Computed values

According to r²SCAN+D3(BJ), SnGeS2SeTe in #1 has a mean Sn–neighbor distance (6 nearest neighbors) of 2.691 Å.
At the r2SCAN level, SnGeSb3O10 in C2 shows a mean Sn–neighbor distance (6 nearest neighbors) of 2.103 Å and a mean Ge–neighbor distance (6 nearest neighbors) of 1.972 Å.
According to rev-vdW-DF2, Sn2Se3Te in #9 has a mean Sn–neighbor distance (6 nearest neighbors) of 2.818 Å.
According to r²SCAN+rVV10, Pb4SnGeBr12 in #12 has a mean Sn–neighbor distance (6 nearest neighbors) of 3.007 Å and a mean Ge–neighbor distance (6 nearest neighbors) of 2.857 Å.
At the r²SCAN+D3(BJ) level, Zr2NbSnS6Te2 in #8 shows a mean Sn–neighbor distance (6 nearest neighbors) of 2.629 Å and a mean Nb–neighbor distance (6 nearest neighbors) of 2.499 Å.
At the r2SCAN level, Zn4Hf3SnO12 in #2 shows a mean Sn–neighbor distance (6 nearest neighbors) of 2.072 Å.
According to HSE06, Sr2Ca2Sn3PbTe8 in #12 has a mean Sn–neighbor distance (6 nearest neighbors) of 3.214 Å and a mean Pb–neighbor distance (6 nearest neighbors) of 3.283 Å.
At the PBEsol level, Sn2Ge2S6SeTe in #8 shows a mean Sn–neighbor distance (6 nearest neighbors) of 2.606 Å and a mean Ge–neighbor distance (6 nearest neighbors) of 2.517 Å.